DFT results

Sr2Ir3PtGa4 (P-4m2, #115) by r2SCAN → width of the hyperbolic frequency range 0.00 eV, absorptive part ε2 of the interband dielectric function averaged from 800 to 2500 nm 37
CaCo2Si2 (I4/mmm, #139) by r2SCAN → width of the hyperbolic frequency range 0.00 eV, absorptive part ε2 of the interband dielectric function averaged from 800 to 2500 nm 26
Ca2Ni2Al (C2/c, #15) by r2SCAN → width of the hyperbolic frequency range 0.00 eV, absorptive part ε2 of the interband dielectric function averaged from 800 to 2500 nm 41
Ba2Au3Sn4Sb (P-4m2, #115) by r2SCAN → width of the hyperbolic frequency range 0.00 eV, absorptive part ε2 of the interband dielectric function averaged from 800 to 2500 nm 32